Within DFT (PBEsol), Al2O3 (space group R3m) (uniaxial strain ε = -1.2% along [0001]) is found to have a mean transverse strain of 0.208 %.
GeSi3 (space group P3m1) (uniaxial strain ε = -1.6% along [0001]) was studied in DFT (PBE), where its mean transverse strain equals 0.228 %.
15R-SiC (uniaxial strain ε = +0.5% along [0001]) was studied in DFT (PBEsol), where its mean transverse strain equals -0.047 %.
VAsBr (space group P3m1) (uniaxial strain ε = +1% along [1-100]) was studied in PBE+D3(BJ), where its mean transverse strain equals -0.232 %.
BaPbZr2O6 (space group P4/mmm) (uniaxial strain ε = +3% along [110]) was studied in DFT (PBEsol), where its mean transverse strain equals -0.808 %.
Within DFT (PBEsol), CrWN2 (space group P-3m1) (uniaxial strain ε = +1% along [0001]) (remark: doubtful) is found to have a mean transverse strain of -0.253 %.
Cs2LiInCl6 (space group P4/mmm) (uniaxial strain ε = +3.6% along [110]) was studied in DFT (PBEsol), where its mean transverse strain equals -1.076 %.
Within DFT (LDA), TiMo3Fe8 (space group P3m1) (-1.5% uniaxial strain along [0001]) is found to have a mean transverse strain of 0.447 %.